| Compound | Space group | System | Method | Remark | Result |
|---|---|---|---|---|---|
| Ge1 Si14 Sn1 | Cm, monoclinic | neutral Si vacancy (V(Si)) (site 13 of 14), 48-atom supercell | r2SCAN | - | average outward breathing displacement of the defect's nearest neighbours -0.552 Å; largest host-atom relaxation distance 1.845 Å |
| Cu6 Mg1 O8 | Fm-3m, cubic | - | HISS | - | electronic DOS in a window of about ±0.4 eV centered on the Fermi energy 0.351 states/eV per atom |
| Ca2 O4 Pt1 | Pbam, orthorhombic | - | r2SCAN+rVV10 | doubtful: it includes the strain energy of another functional's geometry | formation energy per atom -2.29 eV/atom |
| Zr8Cr2FePt | C222 | - | PBEsol | doubtful | largest atomic spin magnetic moment 1.248 Bohr magnetons |